{"compound": "α-cristobalite SiO2(101) slab bearing 4.9 single silanols (≡Si-OH) per square nanometer of surface", "system": "band of the bend of OH bonded to Hf and Si (the higher in wavenumber of 2 such; one mode per cell) at the reacting site before the step Hf-O-H* + SiMe3(NMe2) → Hf-O-SiMe3* + HNMe2 (earlier: HfCl4 binds at O-H and loses Cl as HCl, then H2O replaces the grafted group's Cl with OH, releasing HCl (three times)), 1.6 nm² surface cell", "method": "GGA-PBEsol", "remark": "such values missed their lab check in r2SCAN+rVV10", "harmonic vibrational frequency [cm^-1]": 954}